DFT results

missing In atom near the HfO2/InAs(001) interface, In-terminated on the InAs side, 0.2 Å in from the HfO2-covered, cation-terminated bottom (001) surface of InAs, interface 2, site coordinated to 2 As and 3 O; HISS (remark: one site in one model; one charge is only metastable; includes a wider rearrangement of the stack; the defect moves or rebonds away from this site; not converged with the cell's size; the same calculation in HSE06 missed its lab check); transition level above valence band of InAs (+1/-1): 0.74 eV; transition level above valence band of InAs (-2/-3): 0.86 eV